Y₈HfN₈F₂ (R3̄m, #166), face: (0 1 14); r²SCAN+rVV10; area fraction of {0 1 14} facets in the Wulff shape: 31 %